DD-r2SCANH run on K2AlF5 (P4/mmm) finished: theoretical electronic band gap = 13.12 eV
hybrid DFT (HSE06) run on CaOHBr (P63mc) finished: theoretical min. direct gap = 5.80 eV